Computed values

Formula & System & Method & Remark & Result \\
\hline
regular Hf–O bond near the a-HfO$_2$/a-SiO$_2$ interface (model 2) & 0.9 Å into the amorphous HfO2 from interface 1, total charge 0, reaction: among the atoms of Hf-O + H2, a step that breaks Hf-O and H-H and forms Hf-O, Hf-H, Hf-O and O-H & RPBE & one path at one site in one model; a more direct path may be much lower; may include a change elsewhere in the stack; not checked against measurements & barrier for the forward reaction 0.71 eV \\
regular Hf-O bond in the near-interface region of HfO$_2$ on the (001) surface of Ge & 1.8 Å into the amorphous HfO2 from interface 1, the upper (001) face of Ge against HfO2, total charge 0, reaction: among the atoms of Hf-O + HF, a step that breaks O-Hf, O-Hf, O-Hf, O-Hf, Hf-O and O-H and forms O-Hf and O-H & r2SCAN+rVV10 & one path at one site in one model; a more direct path may be much lower; not checked against measurements & barrier for the forward reaction 1.89 eV; E$_a$,rev 2.44 eV \\
unsaturated bond on a Ga atom bonded to three N atoms, close to the interface of SiO$_2$ on the polar faces of Al$_{0.25}$Ga$_{0.75}$N & 0.6 Å into the Al0.25Ga0.75N from interface 1, the metal face, (0001), of Al0.25Ga0.75N against SiO2, total charge 0, reaction: among the atoms of Ga• + HCl, a step that breaks Ga-Cl, Ga-H, Ga-O and Cl-H and forms Al-Cl and O-H & RPBE & one path at one site in one model; a more direct path may be much lower; may include a change elsewhere in the stack; not checked against measurements & barrier for the forward reaction 0.00 eV; E$_a$,rev 1.08 eV \\
oxygen vacancy near the Al$_2$SiO$_5$/GaN(0001) interface & 0.8 Å into the amorphous Al2SiO5 from interface 1, the Ga face, (0001), of GaN against Al2SiO5, total charge +2, reaction: H in the O vacancy + H on a nearby anion → the vacancy + H2 & DFT-r2SCAN & one path at one site in one model; the reactants have a lower arrangement; not checked against measurements & barrier for the forward reaction 1.28 eV; energy of the final state relative to the initial state 0.93 eV \\
SiO$_2$/Si$_{0.5}$Ge$_{0.5}$(001) strained to Si & Si dangling bond (backed by two Si and one Ge, a centre of the Pb family) near the interface, 0.9 Å into the Si0.5Ge0.5 from interface 1, total charge 0, reaction: Si-H → bare Si + H in a nearby bond & HISS & one path at one site in one model; more than one step, with one saddle converged; the same calculation in HSE06 missed its lab check & barrier for the forward reaction 2.85 eV \\
missing O atom near the interface of amorphous Al$_2$O$_3$ with amorphous SiO$_2$ & 2.6 Å into the amorphous Al2O3 from interface 1, total charge 0, reaction: the O vacancy + H2 → 2 H on its cations & r2SCAN+rVV10 & one path at one site in one model; not checked against measurements & barrier for the forward reaction 0.20 eV; E$_a$,rev 2.33 eV; energy of the final state relative to the initial state -2.14 eV \\
regular Si-O bond near the interface of HfO2/nitrided SiO2 on Si(001) & 1.4 Å into the amorphous SiO2 from interface 2, the first interface of SiO2 with HfO2, total charge 0, reaction: Si-O + H2 → Si-H + H-O & RPBE & one path at one site in one model; an end point may not be fully relaxed; the path dips below its start; the reactants have a lower arrangement; not checked against measurements & barrier for the forward reaction 2.00 eV; energy of the final state relative to the initial state 1.42 eV \\
undercoordinated Si atom with three O neighbours near the interface in model 2 of SiO$_2$ on Si(001) & 2.6 Å into the amorphous SiO2 from interface 1, total charge 0, reaction: Si-Cl + H2O → Si-OH + HCl & DFT-HSE06 & one path at one site in one model; not checked against measurements & barrier for the forward reaction 1.07 eV; E$_a$,rev 1.48 eV; energy of the final state relative to the initial state -0.41 eV \\
trivalent Si center back-bonded to two Si atoms and one O atom near the Si(001)/HfO$_2$ interface & 0.6 Å into the Si from interface 2, the lower (001) face of Si against HfO2, total charge 0, reaction: among the atoms of Si-F + H2O, a step that breaks Si-F, Hf-O, O-Hf, Hf-O and O-H and forms Si-O, O-Hf, O-H, Hf-F and Hf-O & RPBE & one path at one site in one model; a more direct path may be much lower; an end point may not be fully relaxed; not checked against measurements & barrier for the forward reaction 1.84 eV \\
defect-free N site near the interface of Si$_3$N$_4$ on the Si(001) substrate & 2.0 Å into the amorphous Si3N4 from interface 2, total charge +1, reaction: H in a bond of the channel → H on the interface's N & DFT-r2SCAN & one path at one site in one model; not checked against measurements & barrier for the forward reaction 2.02 eV; E$_a$,rev 1.72 eV; energy of the final state relative to the initial state 0.29 eV \\
a Si dangling bond (backed by three Si) near the interface of Al2O3 on Si(001) & 0.5 Å into the Si from interface 2, the lower (001) face of Si against Al2O3, total charge 0, reaction: among the atoms of Si-Cl + H2O, a step that breaks Si-Cl, Al-O and O-H and forms Si-O, Al-Cl and O-H & DFT-r2SCAN & one path at one site in one model; a more direct path may be much lower; not checked against measurements & barrier for the forward reaction 0.49 eV \\
SiO$_2$/Si$_{0.75}$Ge$_{0.25}$(001) strained to Si & Si dangling bond (backed by two Si and one Ge, a centre of the Pb family) near the interface, 0.9 Å into the Si0.75Ge0.25 from interface 1, total charge 0, reaction: Si• + H2S → Si-SH + H & r2SCAN+rVV10 & one path at one site in one model; the released atom ends up bonded, not free; not checked against measurements & barrier for the forward reaction 0.42 eV; E$_a$,rev 0.92 eV; energy of the final state relative to the initial state -0.50 eV \\
unsaturated bond on a Ga atom bonded to three N atoms, close to the interface of SiO$_2$ on the polar faces of GaN & 0.7 Å into the GaN from interface 1, the Ga face, (0001), of GaN against SiO2, total charge 0, reaction: among the atoms of Ga-H + H′2, a step that breaks Ga-O, Ga-H and H-H and forms Ga-H and H-H & DFT-r2SCAN & one path at one site in one model; a more direct path may be much lower; not checked against measurements & barrier for the forward reaction 0.86 eV \\
Ge dangling bond backed by two O and one Ge near the GeO$_2$/Ge(001) interface (model 2) & 1.1 Å into the amorphous GeO2 from interface 1, total charge 0, reaction: Ge-H + HF → Ge-F + H2 & r2SCAN+rVV10 & one path at one site in one model; not checked against measurements & barrier for the forward reaction 1.57 eV; E$_a$,rev 1.25 eV; energy of the final state relative to the initial state 0.32 eV \\
a C dangling bond (backed by three Si) near the interface of SiO2 on the polar faces of 4H-SiC & 0.8 Å into the 4H-SiC from interface 2, the C face, (000-1), of 4H-SiC against SiO2, total charge +1, reaction: among the atoms of C-H + H on an anion, a step that breaks O-H and forms C-H & DFT-HSE06 & one path at one site in one model; a more direct path may be much lower; the reactants have a lower arrangement; this method missed its lab check & barrier for the forward reaction 1.45 eV \\
oxygen vacancy near the HfO$_2$/GaN(0001) interface & 2.5 Å into the amorphous HfO2 from interface 1, the Ga face, (0001), of GaN against HfO2, total charge +1, reaction: H in the O vacancy → the vacancy + H on a nearby anion & DFT-HSE06 & one path at one site in one model; not checked against measurements & barrier for the forward reaction 2.39 eV; E$_a$,rev 0.07 eV; energy of the final state relative to the initial state 2.32 eV \\
Si dangling bond (Ge, O, Si back bonds) near the interface in HfO$_2$/SiO$_2$/Si$_{0.5}$Ge$_{0.5}$(001) strained to match Si & 0.4 Å into the Si0.5Ge0.5 from interface 4, the lower (001) face of Si0.5Ge0.5 against SiO2, total charge -1, reaction: Si-H + H in a bond of the channel → bare Si + H2 & DFT-r2SCAN & one path at one site in one model; the bonds that change differ from those named; the same calculation in HSE06 missed its lab check & barrier for the forward reaction 1.40 eV; E$_a$,rev 0.54 eV; energy of the final state relative to the initial state 0.86 eV \\
Si(001)/Si$_4$O$_5$N$_2$ interface & Si dangling bond (backed by three Si, a model of the Pb1 centre) near the interface, 1.0 Å into the Si from interface 2, total charge 0, reaction: Si-F → bare Si + F in a nearby bond & HISS & one path at one site in one model; the bonds that change differ from those named; may include a change elsewhere in the stack; not checked against measurements & barrier for the forward reaction 2.63 eV \\
near-interfacial O vacancy in the am-Al$_2$O$_3$/ZnO(11$\bar{2}$0) heterostructure & 5.3 Å into the amorphous Al2O3 from interface 1, total charge 0, reaction: the O vacancy + H2 → 2 H on its cations & RPBE & one path at one site in one model; not checked against measurements & barrier for the forward reaction 0.73 eV; E$_a$,rev 1.71 eV; energy of the final state relative to the initial state -0.98 eV \\
N vacancy in the near-interface region of Si$_3$N$_4$ on polar-face Al$_{0.25}$Ga$_{0.75}$N & 0.8 Å into the Al0.25Ga0.75N from interface 2, the N face, (000-1), of Al0.25Ga0.75N against Si3N4, total charge +2, reaction: H in the N vacancy → the vacancy + H on a nearby anion & HISS & one path at one site in one model; not checked against measurements & barrier for the forward reaction 2.17 eV; E$_a$,rev 3.61 eV; energy of the final state relative to the initial state -1.44 eV \\
an As dangling bond (backed by one Al, one Ga and one In) near the interface of Al2O3 on As-terminated In0.5Ga0.5As(001) & 1.0 Å into the In0.5Ga0.5As from interface 2, the lower As-terminated (001) face of In0.5Ga0.5As against Al2O3, total charge 0, reaction: As• + H2O → As-OH + H & HISS & one path at one site in one model; the dangling bond's spin starts on another atom; a route with other bond changes is lower; the released atom ends up bonded, not free; an end point may not be fully relaxed; more than one step, with one saddle converged; the path dips below its start; HSE06 and r2SCAN have different tops; not checked against measurements & barrier for the forward reaction 0.95 eV \\
a Ga dangling bond (backed by three As) near the interface of HfO2 on GaAs(110) & 1.0 Å into the GaAs from interface 2, the lower (110) face of GaAs against HfO2, total charge 0, reaction: Ga• + H2O → Ga-OH + H & RPBE & one path at one site in one model; the released atom ends up bonded, not free; the reactants have a lower arrangement; not checked against measurements & barrier for the forward reaction 0.32 eV; energy of the final state relative to the initial state -0.26 eV \\
trivalent Ge center back-bonded to two Ge atoms and one O atom near the Ge(001)/Al$_2$O$_3$ interface & 0.3 Å into the Ge from interface 2, the lower (001) face of Ge against Al2O3, total charge 0, reaction: Ge-H + H′2 → Ge-H′ + HH′ & RPBE & one path at one site in one model; more than one step, with one saddle converged; not checked against measurements & barrier for the forward reaction 1.55 eV; E$_a$,rev 1.55 eV \\
threefold-coordinated Ge atom with one dangling bond and three Ge neighbours, near the interface between SiO$_2$ and Ge(001) & 1.1 Å into the Ge from interface 2, total charge 0, reaction: Ge• + HF → Ge-F + H & DFT-r2SCAN & one path at one site in one model; a route with other bond changes is lower; not checked against measurements & barrier for the forward reaction 2.18 eV; E$_a$,rev 0.35 eV \\
undercoordinated As with two Ga neighbours and one As neighbour near the Al$_2$O$_3$/GaAs(001) interface with an As-terminated GaAs & 1.6 Å into the GaAs from interface 2, the lower As-terminated (001) face of GaAs against Al2O3, total charge +1, reaction: As-H + H in a bond of the channel → bare As + H2 & DFT-r2SCAN & one path at one site in one model; a route with other bond changes is lower; the bonds that change differ from those named; an end point may not be fully relaxed; not checked against measurements & barrier for the forward reaction 1.96 eV \\
threefold-coordinated N with a dangling bond (bonded to three Al) near the Al$_2$O$_3$/Al$_{0.25}$Ga$_{0.75}$N(0001) interface & 1.1 Å into the Al0.25Ga0.75N from interface 2, the N face, (000-1), of Al0.25Ga0.75N against Al2O3, total charge 0, reaction: N-H + H′2 → N-H′ + HH′ & RPBE & one path at one site in one model; not checked against measurements & barrier for the forward reaction 1.85 eV; E$_a$,rev 1.85 eV; energy of the final state relative to the initial state 0.00 eV \\
O vacancy near the amorphous SiO$_2$/β-Ga$_2$O$_3$($\bar{2}$01) interface & 0.4 Å into the amorphous SiO2 from interface 1, total charge +1, reaction: H in the O vacancy → the vacancy + H on a nearby anion & HISS & one path at one site in one model; an end point may not be fully relaxed; more than one step, with one saddle converged; the path dips below its start; not checked against measurements & barrier for the forward reaction 3.07 eV \\
oxygen monovacancy in the near-interface region of HfO$_2$/SiO$_2$ on (001) Si$_{0.75}$Ge$_{0.25}$ under Si-matched in-plane strain & 2.6 Å into the amorphous SiO2 from interface 1, the upper (001) face of Si0.75Ge0.25 against SiO2, total charge 0, reaction: among the atoms of Si-Si + H2O, a step that breaks Si-H and O-H and forms Si-H and O-H & r2SCAN+rVV10 & one path at one site in one model; a more direct path may be much lower; not checked against measurements & barrier for the forward reaction 2.99 eV; E$_a$,rev 2.97 eV \\